Simulation summary

Al [Fm-3m], Zr on Al's site at the top of the slip by 1/6[11-2] on (111) by r2SCAN meta-GGA (remark: not checked against measurements) => E_seg at the site nearest the fault plane, negative for binding -0.253 eV, Δγ per 1% of sites (dilute random solution estimate) -13.2 mJ/m²
ScAl3 [Pm-3m], Ru on Al's site at the coherent twin boundary on (111), twin and matrix are mirror images by PBEsol on rescaled r²SCAN geometries (VASP) (remark: not checked against measurements) => E_seg at the site nearest the fault plane, negative for binding -0.204 eV
SiC [P63mc], Si on C's site at the double Shockley stacking fault (6,2) on (0001), 4H, Zhdanov sequence towards the Si face, q = 0 by r²SCAN (VASP) (remark: not checked against measurements) => stacking-fault segregation energy (site closest to the fault plane, bulk k-site reference, negative if favorable) 0.029 eV, segregation energy at the most favorable site near the fault (relative to the bulk cubic site, negative if bound) 0.021 eV
Rh [Fm-3m], interstitial H at the coherent twin boundary on (111) by RPBE on r²SCAN geometries (remark: not checked against measurements) => E_seg at the most favorable fault site, negative for attraction to the fault 0.012 eV
W [Im-3m], Rh on W's site at the coherent twin boundary on (112) by PBEsol on r²SCAN geometries (remark: not checked against measurements) => E_seg at the site nearest the fault plane, negative for binding -0.550 eV, segregation energy at the lowest-energy site near the fault (negative = bound) -0.721 eV
Ge [P63/mmc], Pb on Ge's site at the I3 (T2) stacking fault on (0001), net charge 0 e by HSE06 on r²SCAN geometries (VASP) (remark: not checked against measurements) => E_seg at the site nearest the fault plane, negative for binding 0.001 eV
Nb [Im-3m], Nb vacancy at the coherent twin boundary on (112), after a lateral shift from the ideal structure by PBEsol on r²SCAN geometries (remark: not checked against measurements) => E_seg at the site nearest the fault plane, negative for binding -0.144 eV, segregation energy at the lowest-energy site near the fault (negative = bound) -0.329 eV
TiSi2 [Fddd], Nb on Ti's site at the stacking fault on (001), R = 1/4[110], b < a < c setting by RPBE on r²SCAN geometries (remark: not checked against measurements) => E_seg at the site nearest the fault plane, negative for binding -0.045 eV
InAs [F-43m], C on In's site at the coherent twin boundary on (111), rotational twin, defect charge q = +1 by HSE06 on r²SCAN geometries (remark: not checked against measurements) => dopant segregation energy at the site closest to the fault plane, taken from the side of the polar fault with the lower dopant energy, negative values meaning segregation is favored 0.036 eV, minimum segregation energy over sites near the planar fault, for the side of the polar fault on which the defect has the lower energy, negative if bound to the fault -0.038 eV
AlRh [Pm-3m], Ta on Rh's site at the antiphase boundary on (110), displacement vector 1/2[1-11], after lateral displacement from the ideal structure by RPBE on r²SCAN geometries (remark: not checked against measurements; the guest's magnetic state differs between sites) => E_seg at the site nearest the fault plane, negative for binding -0.925 eV
Ag substituting for one Co atom at a depth of 0.9 Å in Co/Si-terminated CoSi(100), relaxed Ag position: off-site by RPBE on rescaled rev-vdW-DF2 geometries (remark: the same calculation in rev-vdW-DF2 missed its lab check on pure metals) => segregation energy relative to the equivalent site 4.3 Å below the surface (negative if this site is favored) -1.72 eV
Cu [Fm-3m], P on Cu's site at the top of the slip by 1/6[11-2] on (111) by PBEsol on r²SCAN geometries (remark: not checked against measurements) => E_seg at the site nearest the fault plane, negative for binding -0.138 eV
GaAs [F-43m], Sn on As's site at the intrinsic stacking fault on (111), charge -1 by HSE06 on r²SCAN geometries (VASP) (remark: not checked against measurements; uncertain by about 0.005 eV from the potential step across the fault) => dopant segregation energy at the site closest to the fault plane, taken from the side of the polar fault with the lower dopant energy, negative values meaning segregation is favored -0.015 eV
Ru [P63/mmc], interstitial H at the I1 stacking fault on (0001) by PBEsol on r²SCAN geometries (remark: not checked against measurements) => E_seg at the most favorable fault site, negative for attraction to the fault -0.082 eV
Ir [Fm-3m], Ca on Ir's site at the intrinsic stacking fault on (111) by PBEsol on r²SCAN geometries (remark: not checked against measurements) => E_seg at the site nearest the fault plane, negative for binding -0.406 eV
B in place of one Ta atom 1.2 Å below the Si-terminated TaSi2(10-12) surface, B relaxes off the site by RPBE on rescaled rev-vdW-DF2 geometries (remark: the same calculation in rev-vdW-DF2 missed its lab check on pure metals; metastable, as the impurity lies over 1 eV lower away from the site; reference state: metastable, as the impurity lies lower away from the site) => segregation energy relative to the equivalent site 4.2 Å below the surface (negative if this site is favored) -1.26 eV
Ta [Im-3m], Bi on Ta's site at the top of the slip by 1/2[1-11] on (110) by RPBE on r²SCAN geometries (remark: not checked against measurements) => E_seg at the site nearest the fault plane, negative for binding -0.149 eV
InN [P63mc], As on N's site at the I1 stacking fault on (0001), net charge 0 e by PBEsol on r²SCAN geometries (remark: not checked against measurements) => E_seg at the site nearest the fault plane, negative for binding -0.074 eV
AlNi [Pm-3m], Ge on Al's site at the antiphase boundary on (110), displacement vector 1/2[1-11], after lateral displacement from the ideal structure by PBEsol on r²SCAN geometries (remark: not checked against measurements) => E_seg at the site nearest the fault plane, negative for binding -0.299 eV
Zr [P63/mmc], Ge on Zr's site at the I2 stacking fault on (0001) by RPBE on r²SCAN geometries (remark: not checked against measurements) => E_seg at the site nearest the fault plane, negative for binding -0.330 eV
Al in place of one Sc atom in the top plane of the Sc-terminated ScSi(010) surface, axes c < a < b by rev-vdW-DF2 (remark: this method missed its lab check on pure metals; reference state: run without spin, though it may be magnetic) => segregation energy relative to the equivalent site 4.8 Å below the surface (negative if this site is favored) -0.51 eV
MoSi2 [I4/mmm], V on Mo's site at the stacking fault on (110), 1/4[1-11] translation across the fault plane by PBEsol on r²SCAN geometries (remark: not checked against measurements) => E_seg at the site nearest the fault plane, negative for binding -0.121 eV
Mg in place of one Si atom 0.6 Å below the Ni-terminated δ-Ni2Si(100) surface, axes b < a < c by r²SCAN+rVV10 on rescaled rev-vdW-DF2 geometries (remark: the same calculation in rev-vdW-DF2 missed its lab check on pure metals) => segregation energy relative to the equivalent site 3.5 Å below the surface (negative if this site is favored) -0.02 eV
W_Si in RhSi(011) (MnP type, Si termination, depth 2.6 Å), c > a > b cell setting by BEEF-vdW on rescaled rev-vdW-DF2 geometries (remark: the same calculation in rev-vdW-DF2 missed its lab check on pure metals; a whole plane shifted sideways, so it may depend on the slab's size; reference state: a whole plane shifted sideways, so it may depend on the slab's size) => segregation energy relative to the equivalent site 4.2 Å below the surface (negative if this site is favored) -0.62 eV